Relaxed structures from a DFT study of B on Ga's site at the As core of the Lomer edge dislocation in GaAs (F-43m)

They can include metastable forms and reference structures, such as a clean host or a free molecule. Learned potentials proposed many of the starting structures, and made any amorphous part.

The defect in the dipole's cell (As280BGa279, charge +2), relaxed in r2SCAN:
560
Lattice="19.9079 -20.1493 -2.0116 19.9108 20.1493 1.9971 0 0 16.0337" pbc="T T T"
Ga 19.935 -18.006 -0.016
As 22.033 -16.569 -0.015
As 18.036 -16.544 -0.026
Ga 20.442 -12.259 -0.014
Ga 24.437 -12.286 -0.014
Ga 16.551 -12.145 -0.014
Ga 12.636 -11.979 -0.008
As 26.515 -10.882 -0.012
As 18.536 -10.756 -0.012
As 22.455 -10.819 -0.014
As 10.618 -10.672 -0.006
As 14.642 -10.677 -0.011
Ga 8.621 -6.673 0
Ga 12.602 -6.674 -0.01
Ga 16.509 -6.564 -0.011
Ga 20.379 -6.48 -0.011
Ga 24.383 -6.472 -0.011
Ga 28.471 -6.372 -0.011
Ga 32.582 -6.367 -0.011
As 10.615 -5.365 -0.004
As 6.716 -5.225 0
As 14.511 -5.224 -0.008
As 18.365 -5.037 -0.009
As 22.324 -5.028 -0.009
As 26.357 -4.975 -0.011
As 34.695 -4.968 -0.012
As 30.527 -4.842 -0.011
Ga 9.385 -1.242 -0.004
Ga 11.82 -1.243 -0.003
Ga 5.53 -0.823 -0.002
Ga 15.676 -0.823 -0.006
Ga 1.501 -0.743 -0.002
Ga 19.694 -0.743 -0.007
Ga 23.731 -0.702 -0.008
Ga 37.245 -0.704 -0.015
Ga 27.807 -0.623 -0.01
B 33.155 -0.569 -0.014
As 32.879 -1.825 1.748
Ga 34.811 -3.446 1.934
Ga 30.547 -3.289 1.94
As 19.551 -19.402 1.994
Ga 18.279 -15.117 1.979
Ga 22.257 -15.145 1.989
As 20.319 -13.686 1.985
As 24.347 -13.741 1.99
As 16.478 -13.52 1.991
Ga 18.541 -9.364 1.991
Ga 22.462 -9.373 1.991
Ga 26.507 -9.391 1.993
Ga 30.528 -9.395 1.992
Ga 10.615 -9.331 1.998
Ga 14.636 -9.333 1.993
As 8.606 -8.015 2.003
As 12.628 -8.016 1.995
As 16.586 -7.932 1.994
As 20.478 -7.902 1.993
As 24.467 -7.931 1.993
As 28.516 -7.868 1.992
Ga 10.603 -4.035 2
Ga 6.829 -3.865 2.006
Ga 14.386 -3.864 1.995
Ga 18.165 -3.628 1.996
Ga 22.136 -3.599 1.995
Ga 26.221 -3.523 1.995
As 8.781 -2.519 1.998
As 12.435 -2.519 2.005
As 5.106 -2.215 2.002
As 16.114 -2.213 2
As 20.052 -2.147 1.998
As 24.059 -2.117 1.997
As 36.996 -2.112 1.992
As 28.212 -2.017 1.99
Ga 8.179 1.907 1.998
Ga 13.034 1.905 2.003
Ga 4.045 2.096 1.998
Ga 17.173 2.096 2.001
Ga 21.195 2.145 1.999
Ga 35.866 2.149 1.953
Ga 25.137 2.203 1.997
Ga 28.826 2.63 1.954
Ga 32.291 2.623 1.985
As 10.612 3.104 2
As 6.236 3.463 1.996
As 14.986 3.458 2.005
As 19.098 3.58 2.003
As 23.075 3.637 2
As 26.803 3.906 1.983
As 34.283 3.927 1.987
As 30.556 4.231 1.963
Ga 8.603 7.721 2
Ga 12.63 7.722 2.001
Ga 16.7 7.864 2.003
Ga 20.692 7.898 2.002
Ga 24.595 8.002 1.997
Ga 28.515 8.164 1.992
As 10.617 9.247 2
As 14.626 9.269 2.001
As 18.68 9.336 2.003
As 22.608 9.39 2
As 26.509 9.468 1.998
Ga 24.63 13.582 2
Ga 16.76 13.684 2
Ga 20.763 13.67 2
As 18.819 15.123 1.998
As 22.775 15.109 1.998
Ga 33.243 -0.604 3.916
Ga 19.951 -18.004 3.998
As 22.044 -16.565 3.996
As 18.071 -16.514 3.996
Ga 20.442 -12.26 3.991
Ga 24.438 -12.285 3.995
Ga 16.552 -12.145 3.996
Ga 12.633 -11.986 3.996
As 26.516 -10.882 3.997
As 18.536 -10.756 3.996
As 22.454 -10.82 3.994
As 10.618 -10.675 4.001
As 14.639 -10.682 3.995
Ga 8.62 -6.675 4.008
Ga 12.602 -6.676 3.999
Ga 16.509 -6.566 3.998
Ga 20.379 -6.481 3.998
Ga 24.385 -6.473 3.998
Ga 28.485 -6.352 3.983
Ga 32.58 -6.349 3.986
As 10.615 -5.366 4.005
As 6.715 -5.226 4.009
As 14.51 -5.225 4.001
As 18.365 -5.038 4
As 22.325 -5.028 3.999
As 26.359 -4.973 3.998
As 34.669 -4.916 3.957
As 30.544 -4.802 3.962
Ga 9.389 -1.242 4.005
Ga 11.823 -1.245 4.006
Ga 5.543 -0.824 4.006
Ga 15.676 -0.823 4.003
Ga 1.534 -0.742 4.008
Ga 19.695 -0.742 4.002
Ga 23.732 -0.699 4.001
Ga 37.323 -0.694 3.996
Ga 27.821 -0.623 4.001
As 7.741 0.524 4.002
As 13.481 0.52 4.01
As 3.67 0.695 4.004
As 17.557 0.693 4.006
As 21.589 0.747 4.004
As 25.625 0.818 4.002
As 35.427 0.819 3.994
As 29.284 1.341 3.996
As 31.768 1.342 4.01
Ga 10.615 4.636 4.004
Ga 6.405 4.909 4.002
Ga 14.821 4.907 4.008
Ga 18.877 5.005 4.006
Ga 22.85 5.052 4.004
Ga 26.695 5.287 3.986
Ga 34.378 5.301 3.991
Ga 30.542 5.542 3.97
As 8.582 6.214 4.004
As 12.648 6.214 4.006
As 16.789 6.407 4.008
As 20.811 6.474 4.007
As 24.679 6.621 3.996
As 28.536 6.818 3.987
As 32.536 6.829 3.987
Ga 14.635 10.762 4.005
Ga 18.675 10.783 4.007
Ga 22.6 10.784 4.005
Ga 26.507 10.815 4.001
As 16.67 12.227 4.005
As 20.663 12.246 4.004
As 24.557 12.213 4.004
As 12.629 12.285 4.004
Ga 22.97 16.521 4.002
Ga 19.01 16.553 4.001
As 21.085 18.002 4.002
As 19.552 -19.402 6.002
Ga 18.294 -15.098 6.001
Ga 22.263 -15.142 6.001
As 20.33 -13.676 6
As 24.352 -13.738 6
As 16.478 -13.518 6.002
Ga 18.541 -9.365 6.001
Ga 22.461 -9.375 6
Ga 26.512 -9.384 5.998
Ga 30.529 -9.388 5.998
Ga 10.615 -9.336 6.007
Ga 14.634 -9.339 6.001
As 8.607 -8.019 6.012
As 12.628 -8.02 6.004
As 16.584 -7.937 6.002
As 20.479 -7.903 6.002
As 24.467 -7.932 6.002
As 28.522 -7.855 5.994
Ga 10.603 -4.035 6.008
Ga 6.83 -3.865 6.014
Ga 14.387 -3.864 6.003
Ga 18.166 -3.627 6.003
Ga 22.137 -3.598 6.003
Ga 26.226 -3.519 6.003
Ga 34.82 -3.507 5.992
Ga 30.538 -3.348 5.992
As 8.781 -2.519 6.006
As 12.436 -2.521 6.013
As 5.108 -2.215 6.01
As 16.115 -2.214 6.008
As 20.053 -2.146 6.006
As 24.061 -2.116 6.005
As 36.988 -2.112 5.998
As 28.226 -2.022 6.003
As 32.828 -2.004 5.957
Ga 8.184 1.907 6.007
Ga 13.034 1.906 6.012
Ga 4.054 2.098 6.009
Ga 17.171 2.096 6.01
Ga 21.19 2.146 6.008
Ga 25.13 2.205 6.006
Ga 35.923 2.207 5.998
Ga 28.794 2.68 5.999
Ga 32.26 2.683 6.007
As 10.614 3.106 6.01
As 6.242 3.465 6.006
As 14.985 3.459 6.014
As 19.094 3.582 6.012
As 23.068 3.639 6.01
As 26.772 3.933 6.002
As 34.282 3.934 5.998
As 30.526 4.278 5.999
Ga 8.604 7.722 6.008
Ga 12.631 7.724 6.01
Ga 16.699 7.866 6.011
Ga 20.692 7.898 6.011
Ga 24.597 8 6.002
Ga 28.518 8.157 5.992
As 10.617 9.249 6.009
As 14.626 9.271 6.01
As 18.68 9.336 6.012
As 22.61 9.389 6.007
As 26.512 9.463 6.002
Ga 24.629 13.58 6.01
Ga 16.738 13.714 5.991
Ga 20.759 13.67 6.008
As 18.816 15.127 6.005
As 22.774 15.108 6.006
Ga 19.951 -18.004 8.006
As 22.044 -16.565 8.004
As 18.071 -16.514 8.006
Ga 20.442 -12.26 8.009
Ga 24.441 -12.281 8.005
Ga 16.553 -12.145 8.008
Ga 12.633 -11.985 8.015
As 26.52 -10.874 8.005
As 18.536 -10.756 8.006
As 22.455 -10.819 8.006
As 10.618 -10.675 8.015
As 14.639 -10.682 8.009
Ga 8.621 -6.675 8.015
Ga 12.602 -6.676 8.006
Ga 16.509 -6.566 8.004
Ga 20.38 -6.481 8.006
Ga 24.385 -6.471 8.006
Ga 28.479 -6.366 8.006
Ga 32.58 -6.365 8.006
As 10.615 -5.367 8.012
As 6.716 -5.226 8.016
As 14.511 -5.226 8.008
As 18.365 -5.038 8.007
As 22.324 -5.028 8.007
As 26.36 -4.973 8.006
As 34.686 -4.957 8.005
As 30.531 -4.836 8.005
Ga 9.389 -1.243 8.013
Ga 11.824 -1.246 8.014
Ga 5.544 -0.824 8.014
Ga 15.676 -0.823 8.011
Ga 1.536 -0.742 8.015
Ga 19.695 -0.743 8.01
Ga 23.732 -0.699 8.009
Ga 37.322 -0.696 8.002
Ga 27.821 -0.622 8.007
Ga 33.23 -0.62 8.003
As 7.742 0.523 8.01
As 13.481 0.519 8.018
As 3.672 0.695 8.012
As 17.556 0.693 8.014
As 21.589 0.747 8.012
As 25.624 0.819 8.01
As 35.427 0.819 8
As 29.281 1.345 8.006
As 31.766 1.343 8.004
Ga 10.616 4.638 8.014
Ga 6.408 4.911 8.011
Ga 14.82 4.909 8.017
Ga 18.874 5.007 8.016
Ga 22.845 5.054 8.014
Ga 26.68 5.303 8.008
Ga 34.376 5.306 8.002
Ga 30.527 5.577 8.005
As 8.584 6.216 8.013
As 12.648 6.217 8.015
As 16.787 6.41 8.018
As 20.807 6.477 8.018
As 24.667 6.631 8.012
As 28.518 6.837 8.007
As 32.537 6.838 8.002
Ga 14.634 10.77 8.01
Ga 18.668 10.794 8.01
Ga 22.602 10.781 8.013
Ga 26.511 10.805 8.011
As 16.662 12.245 8.002
As 20.664 12.246 8.012
As 24.561 12.207 8.012
As 12.629 12.296 8.005
Ga 22.97 16.52 8.01
Ga 19.004 16.556 8.011
As 21.087 18.002 8.009
As 19.551 -19.402 10.011
Ga 18.279 -15.117 10.023
Ga 22.258 -15.144 10.01
As 20.319 -13.686 10.014
As 24.348 -13.739 10.007
As 16.478 -13.52 10.013
Ga 18.541 -9.363 10.01
Ga 22.463 -9.373 10.009
Ga 26.512 -9.384 10.013
Ga 30.529 -9.387 10.013
Ga 10.615 -9.33 10.016
Ga 14.637 -9.333 10.01
As 8.605 -8.015 10.021
As 12.628 -8.016 10.012
As 16.586 -7.932 10.01
As 20.479 -7.902 10.011
As 24.469 -7.93 10.01
As 28.522 -7.855 10.018
Ga 10.604 -4.036 10.016
Ga 6.83 -3.865 10.022
Ga 14.387 -3.864 10.011
Ga 18.166 -3.628 10.011
Ga 22.137 -3.598 10.011
Ga 26.226 -3.519 10.01
Ga 34.82 -3.507 10.017
Ga 30.539 -3.348 10.019
As 8.781 -2.519 10.014
As 12.436 -2.521 10.021
As 5.108 -2.215 10.018
As 16.115 -2.214 10.016
As 20.053 -2.147 10.014
As 24.061 -2.116 10.012
As 36.988 -2.112 10.006
As 28.226 -2.022 10.011
As 32.828 -2.004 10.05
Ga 8.184 1.907 10.015
Ga 13.034 1.906 10.02
Ga 4.054 2.098 10.017
Ga 17.171 2.096 10.018
Ga 21.189 2.146 10.016
Ga 25.13 2.205 10.014
Ga 35.923 2.207 10.003
Ga 28.794 2.68 10.012
Ga 32.26 2.683 10.002
As 10.614 3.106 10.018
As 6.242 3.465 10.014
As 14.985 3.459 10.022
As 19.094 3.582 10.02
As 23.069 3.639 10.017
As 26.772 3.932 10.014
As 34.282 3.934 10.006
As 30.526 4.278 10.011
Ga 8.606 7.726 10.017
Ga 12.631 7.729 10.018
Ga 16.698 7.871 10.02
Ga 20.687 7.905 10.02
Ga 24.595 8 10.021
Ga 28.517 8.157 10.022
As 10.619 9.256 10.018
As 14.625 9.279 10.018
As 18.673 9.348 10.02
As 22.608 9.39 10.02
As 26.511 9.464 10.02
Ga 24.63 13.579 10.016
Ga 16.751 13.693 10.017
Ga 20.761 13.671 10.016
As 18.817 15.125 10.015
As 22.776 15.108 10.014
Ga 19.935 -18.007 12.02
As 22.033 -16.569 12.013
As 18.036 -16.544 12.028
Ga 20.443 -12.259 12.014
Ga 24.438 -12.285 12.012
Ga 16.551 -12.145 12.017
Ga 12.636 -11.978 12.018
As 26.515 -10.881 12.013
As 18.536 -10.756 12.014
As 22.455 -10.819 12.013
As 10.618 -10.672 12.021
As 14.642 -10.677 12.014
Ga 8.62 -6.673 12.025
Ga 12.602 -6.674 12.015
Ga 16.509 -6.564 12.014
Ga 20.38 -6.48 12.014
Ga 24.385 -6.472 12.014
Ga 28.485 -6.352 12.028
Ga 32.58 -6.349 12.025
As 10.615 -5.365 12.021
As 6.714 -5.225 12.025
As 14.511 -5.224 12.017
As 18.366 -5.037 12.016
As 22.325 -5.028 12.015
As 26.359 -4.972 12.014
As 30.544 -4.802 12.049
Ga 9.389 -1.243 12.021
Ga 11.823 -1.245 12.022
Ga 5.543 -0.824 12.022
Ga 15.676 -0.823 12.019
Ga 1.534 -0.743 12.021
Ga 19.695 -0.743 12.018
Ga 23.732 -0.699 12.017
Ga 37.323 -0.694 12.007
Ga 27.821 -0.623 12.014
As 7.741 0.523 12.018
As 13.481 0.52 12.026
As 3.67 0.695 12.021
As 17.557 0.693 12.022
As 21.589 0.746 12.019
As 25.625 0.818 12.018
As 35.427 0.819 12.007
As 29.284 1.341 12.016
As 31.768 1.342 11.999
Ga 10.615 4.637 12.022
Ga 6.406 4.91 12.02
Ga 14.82 4.908 12.024
Ga 18.876 5.007 12.023
Ga 22.849 5.054 12.021
Ga 26.694 5.288 12.03
Ga 34.378 5.301 12.012
Ga 30.542 5.542 12.039
As 8.583 6.216 12.02
As 12.648 6.217 12.022
As 16.788 6.409 12.024
As 20.81 6.476 12.023
As 24.678 6.621 12.026
As 28.535 6.818 12.028
As 32.536 6.829 12.017
Ga 14.634 10.771 12.026
Ga 18.667 10.794 12.028
Ga 22.598 10.785 12.023
Ga 26.506 10.815 12.021
As 16.661 12.246 12.033
As 20.661 12.249 12.022
As 24.556 12.214 12.021
As 12.629 12.296 12.029
Ga 22.97 16.52 12.018
Ga 19.004 16.556 12.019
As 21.087 18.002 12.015
As 34.669 -4.916 12.052
Ga 33.243 -0.604 12.091
As 19.502 -19.406 14.019
Ga 18.283 -15.115 14.018
Ga 22.257 -15.145 14.017
As 20.32 -13.684 14.016
As 24.347 -13.741 14.015
As 16.475 -13.524 14.019
Ga 18.541 -9.363 14.018
Ga 22.462 -9.373 14.017
Ga 26.507 -9.391 14.017
Ga 30.528 -9.395 14.019
Ga 10.616 -9.33 14.024
Ga 14.636 -9.332 14.018
As 8.606 -8.015 14.029
As 12.629 -8.015 14.02
As 16.586 -7.932 14.019
As 20.479 -7.902 14.019
As 24.467 -7.931 14.018
As 28.516 -7.868 14.019
Ga 10.603 -4.035 14.025
Ga 6.829 -3.864 14.031
Ga 14.386 -3.863 14.02
Ga 18.166 -3.627 14.02
Ga 22.136 -3.599 14.02
Ga 26.221 -3.523 14.018
As 8.78 -2.519 14.023
As 12.435 -2.519 14.031
As 5.106 -2.215 14.026
As 16.114 -2.213 14.024
As 20.052 -2.146 14.022
As 24.06 -2.117 14.02
As 36.995 -2.111 14.012
As 28.213 -2.018 14.023
Ga 8.179 1.906 14.024
Ga 13.034 1.906 14.028
Ga 4.045 2.096 14.027
Ga 17.173 2.096 14.025
Ga 21.194 2.145 14.023
Ga 35.866 2.149 14.047
Ga 25.136 2.204 14.023
Ga 32.291 2.623 14.023
As 10.612 3.105 14.026
As 6.236 3.463 14.023
As 14.986 3.459 14.03
As 19.097 3.581 14.028
As 23.075 3.638 14.025
As 26.803 3.906 14.033
As 34.283 3.927 14.017
As 30.556 4.231 14.047
Ga 8.604 7.722 14.025
Ga 12.631 7.724 14.026
Ga 16.699 7.866 14.028
Ga 20.692 7.898 14.027
Ga 24.595 8.003 14.025
Ga 28.515 8.164 14.022
As 10.617 9.249 14.026
As 14.625 9.271 14.026
As 18.68 9.336 14.027
As 22.608 9.39 14.027
As 26.508 9.468 14.024
Ga 24.628 13.583 14.026
Ga 16.738 13.714 14.044
Ga 20.758 13.671 14.026
As 18.815 15.128 14.025
As 22.773 15.11 14.024
Ga 34.811 -3.446 14.075
Ga 30.547 -3.289 14.071
Ga 28.825 2.63 14.058
As 32.879 -1.825 14.259
As 7.733 0.522 16.026
As 13.48 0.52 16.035
As 3.65 0.693 16.029
As 17.557 0.693 16.031
As 21.589 0.746 16.028
As 35.215 0.687 16.017
As 25.622 0.817 16.026
As 29.382 1.246 16.022
As 31.952 1.184 16.021
Ga 10.614 4.636 16.03
Ga 6.404 4.909 16.027
Ga 14.821 4.907 16.033
Ga 18.877 5.005 16.031
Ga 22.85 5.052 16.029
Ga 26.688 5.291 16.025
Ga 34.371 5.3 16.018
Ga 30.537 5.567 16.022
As 8.582 6.213 16.029
As 12.648 6.214 16.03
As 16.789 6.407 16.033
As 20.811 6.474 16.032
As 24.675 6.624 16.028
As 28.526 6.828 16.024
As 32.538 6.839 16.019
Ga 14.635 10.762 16.031
Ga 18.675 10.783 16.03
Ga 22.6 10.784 16.03
Ga 26.508 10.815 16.028
As 16.67 12.227 16.03
As 20.663 12.246 16.029
As 24.557 12.213 16.029
As 12.629 12.285 16.03
Ga 22.969 16.522 16.028
Ga 19.009 16.554 16.029
As 21.085 18.003 16.023
